When dichromium boride [I4/mcm] (+1% uniaxial deformation along [001]) is calculated with DFT-r2SCAN, the N(E) within ~0.2 eV of EF is 0.748 states/eV per atom, the strain energy is 1.161 meV/atom and the uniaxial stress (+ tensile, − compressive) is 3.995 GPa.